compound, case, theory, remark, "energy of the saddle point relative to the starting site, without zero-point energy [eV]"
outward hopping of H atoms at the stepped (211) facet of Ir, "the most weakly bound atom of an adsorbed layer of 15.1 H atoms/nm² (11 per cell), with the others left on the surface, from its most stable site 2.15 to 4.3 Å deep to that up to 2.15 Å deep", BEEF-vdW on rescaled rev-vdW-DF2 geometries, "not checked against measurements; not the effective barrier, as the route passes a lower minimum that would trap the atom", 0.20